First-principles data

Calculations on a neutral vacant osmium site (Vac_Os) in Ag3Os4Er7 (space group P4/mmm) (μ_Os at the Os-rich limit) with DFT (r2SCAN) yield a ΔEf of 0.64 eV.
Calculations on a neutral vacant tungsten site (Vac_W) in WTaY5O12 (space group P-1) (μ_W at the W-rich limit) with DFT (r2SCAN) yield a ΔEf of 1.12 eV.
Calculations on a neutral vacant oxygen site (Vac_O) in Al3ScCo2O8 (space group R-3m) (μ_O at the O-rich limit) with r²SCAN+U yield a ΔEf of 6.55 eV.
With DFT (r2SCAN), we obtain for a neutral vacant nitrogen site (Vac_N) in Si9O4N6 (space group Cm) (μ_N at the N-rich limit) a ΔEf of 5.64 eV.
With DFT (r2SCAN), we obtain for a neutral vacant copper site (Vac_Cu) in In2Cu2Tl3Li2NaS10 (space group C2) (μ_Cu at the Cu-rich limit) a ΔEf of 1.40 eV.
With DFT (r2SCAN), we obtain for a neutral vacant germanium site (Vac_Ge) in BaGeN2 (space group Cmce) (μ_Ge at the Ge-rich limit) a ΔEf of 4.40 eV.
With DFT (r2SCAN), we obtain for a neutral vacant oxygen site (Vac_O) in TiTeO5 (space group P2_1/c) (μ_O at the O-rich limit) a ΔEf of 1.07 eV.
Calculations on a neutral vacant selenium site (Vac_Se) in SnSr4NaSe2S2 (space group P2/c) (μ_Se at the Se-rich limit) with DFT (r2SCAN) yield a ΔEf of 5.03 eV.
With DFT (r2SCAN), we obtain for a neutral Fe vacancy in Fe3CoAlSi3 (space group R3) (Fe-rich) a ΔEf of 1.27 eV.
Calculations on a neutral vacant copper site (Va_Cu) in VCuCs2Te4 (space group Fddd) (μ_Cu at the Cu-rich limit) with r²SCAN+rVV10 yield a ΔEf of 1.07 eV.
Calculations on a neutral Ag vacancy in AgPt2IrSe6 (space group P-31m) (Ag-rich) with r²SCAN+rVV10 yield a ΔEf of -0.19 eV.
Calculations on a neutral vacant scandium site (Vac_Sc) in ScAsS (space group Pnma) (μ_Sc at the Sc-rich limit) with DFT (r2SCAN) yield a ΔEf of 5.64 eV.
Calculations on a neutral vacant nitrogen site (Vac_N) in ReTi15Mg4N20 (space group P2/m) (μ_N at the N-rich limit) with DFT (r2SCAN) yield a ΔEf of 0.25 eV.
With DFT (r2SCAN), we obtain for a neutral vacant silver site (Vac_Ag) in Ag4SO4Te (space group P2_13) (μ_Ag at the Ag-rich limit) a ΔEf of 1.14 eV.
Calculations on a neutral Ti vacancy in Cs4Ti3Cl10 (space group Cmce) (Ti-rich) with r²SCAN+U yield a ΔEf of 1.38 eV.
Calculations on a neutral vacant oxygen site (Vac_O) in WAs2O7 (space group P1) (μ_O at the O-rich limit) with DFT (r2SCAN) yield a ΔEf of 0.68 eV.
With r²SCAN+rVV10, we obtain for a neutral vacant silver site (Va_Ag) in V5CuBiAg5Cs12Te24 (space group P1) (μ_Ag at the Ag-rich limit) a ΔEf of 0.97 eV.
Calculations on a neutral Ni vacancy in W2NiPt3 (space group Pm) (Ni-rich) with DFT (r2SCAN) yield a ΔEf of 1.71 eV.
Calculations on a neutral vacant oxygen site (Vac_O) in Ru8Pb5O26 (space group R-3m) (μ_O at the O-rich limit) with DFT (r2SCAN) yield a ΔEf of 0.91 eV.
Calculations on a neutral Se vacancy in Ca3AgAlAs2Se2 (space group Cc) (Se-rich) with hybrid DFT (HSE06) yield a ΔEf of 3.03 eV.
Calculations on a neutral vacant nitrogen site (Vac_N) in Y3SiN4F (space group I4/mcm) (μ_N at the N-rich limit) with DFT (r2SCAN) yield a ΔEf of 4.52 eV.
Calculations on a neutral S vacancy in Li4Ca4Si2S5 (space group P-3m1) (S-rich) with DFT (r2SCAN) yield a ΔEf of 5.26 eV.
Calculations on a neutral vacant yttrium site (Vac_Y) in Ir24Y8B5 (space group Pm-3m) (μ_Y at the Y-rich limit) with DFT (r2SCAN) yield a ΔEf of 4.89 eV.
With DFT (r2SCAN), we obtain for a neutral vacant yttrium site (Vac_Y) in Os3CoY2Si4 (space group P4_2/nnm) (μ_Y at the Y-rich limit) a ΔEf of 5.12 eV.